When BrMgPSe2 in C2/m is calculated with DFT (r2SCAN), the mean distance d_avg of the 5 nearest atoms from the P site is 2.696 angstrom.